Computed values

cubic Ta₂WOs in Fm3̄m, #225 was studied in r2SCAN meta-GGA, where its atomic volume equals 16.3 Å³/atom. orthorhombic CsAuSb in Cmce, #64 was studied in r2SCAN meta-GGA, where its formation energy per atom equals -0.56 eV atom⁻¹. Within r2SCAN meta-GGA, monoclinic PbLa₂CoO₆ in P2₁/c, #14 is found to have a calculated band gap of 0.79 eV. Within DFT (PBE), hexagonal ZrNi₃ in P6₃/mmc, #194 is found to have a ρ of 8.42 g/cm³, an energy relative to competing phases of -34 meV/atom, a cohesive energy (E_coh) of 5.60 eV atom⁻¹ and a DOS at EF of 0.20 per eV per atom. orthorhombic La₂Eu₂C₂Cl₅ in Immm, #71 was studied in r2SCAN+rVV10, where its formation energy per atom equals -2.01 eV atom⁻¹. Within r2SCAN meta-GGA, Rb3FeO5 in I4/mcm is found to have a calculated direct band gap of 1.56 eV. rhombohedral Na₂Mn₅As₄ in R3̄m, #166 was studied in r2SCAN meta-GGA (remark: the magnetic order is undecided), where its magnetization M equals 0.45 μB/atom. CsZrAsS in R3m was studied in HSE06 hybrid DFT, where its atomic volume equals 27.4 Å³/atom.